Simulation summary

formula & space group & functional & ΔE$_{f}$ [eV atom⁻¹] \\
\hline
Zn3MoN4 & Pmn21 & r²SCANh & -0.36 \\
SnPa$_{2}$O$_{6}$ & C2/c & r2SCAN & -3.25 \\
Ti$_{2}$Cr$_{2}$N$_{5}$ & C2/m & r2SCAN & -1.14 \\
GaMo$_{2}$B$_{2}$ & I$\bar{4}$m2 & r2SCAN & -0.39 \\